The point defect Ni_i in rutile (O2Ti) was studied in r2SCAN, where its Bader charge of the Ni atom (defect charge +4) equals 1.51 e, its Bader charge of the Ni atom (defect charge +3) equals 1.39 e, its Bader charge of the Ni atom (defect charge +2) equals 1.24 e and its Bader charge of the Ni atom (defect charge 0) equals 0.69 e. Within optB88-vdW//rev-vdW-DF2, CH3CH/t-WSi2(112) (Si-terminated) (remark: the same calculation in rev-vdW-DF2 missed its lab check; the surface itself rearranges) is found to have a formation energy (against CH4(g) and H2(g)) of 1.11 eV. The point defect C_Si in alpha-quartz O2Si (space group No. 154) was studied in r2SCAN, where its unpaired electrons (charge +1) equals 1, its unpaired electrons (charge 0) equals 0.0 and its unpaired electrons (charge -2) equals 0.0. Within LAK on r²SCAN geometries, a Zn atom (bonded to 4 O at 1.93 to 1.98 Å) (the lower in coupling of 2 such) in amorphous InZnO_x (In/Zn = 1/1) (defect-free, melt-quenched sample 3) (remark: such values missed their lab check; a learned potential made the glass) is found to have a quadrupole coupling C_Q of ⁶⁷Zn of 19.5 MHz.